Calculated properties

Q: What does r2SCAN+rVV10 give for ZrCs2I4Br2 (No. 12)?
A: The enthalpy of formation is -1.60 eV atom⁻¹.

As measured, Li2SeO4·H2O (P21) has a formation enthalpy of -1420 kJ/mol for Li2SeO4(H2O) (single crystal, 298.15 K, solution calorimetry).
Q: What does r²SCAN give for Li2SeO4·H2O (No. 4)?
A: The enthalpy of formation is -1.41 eV atom⁻¹.

Q: What does r2SCAN+U give for AgMnScCl6 (P-31c)?
A: The enthalpy of formation is -1.76 eV atom⁻¹.

Q: What does r²SCAN give for PuCaSr2O6 (No. 14)?
A: The enthalpy of formation is -3.12 eV atom⁻¹.

Q: What does r2SCAN+U give for SnMnSbO6 (No. 15)?
A: The enthalpy of formation is -1.74 eV atom⁻¹.

Task: estimate the r2SCAN+rVV10 result for TaTlFr2O4 (No. 44).
Answer: enthalpy of formation -2.22 eV atom⁻¹

Task: estimate the r²SCAN result for MgIr2Ge (P4/mmm).
Answer: enthalpy of formation -0.37 eV atom⁻¹

Q: What does r²SCAN give for Zn3TiZr4 (No. 123)?
A: The enthalpy of formation is -0.23 eV atom⁻¹.